First-principles data

Task: estimate the RPBE//rev-vdW-DF2 result for the reaction Ru(MeCp)2(g) + 12 H2(g) → Ru(s) + 5/2 C2H4(g) + 7 CH4(g) (remark: this method missed its lab check, putting depositions too far uphill).
Answer: electronic reaction energy -8.25 eV, reaction free energy with each gas at 1 bar (200 °C) -5.35 eV, reaction free energy with each gas at 1 bar (300 °C) -5.11 eV and reaction free energy with each gas at 1 bar (400 °C) -4.82 eV